First-principles data

ferroelectric orthorhombic hafnium(IV) oxide, Sr-vacancy pair (Sr<sub>Hf</sub>–Vac<sub>O</sub>) | PBE0 | metastable transition level ε(+/0) measured from the VBM 1.05 eV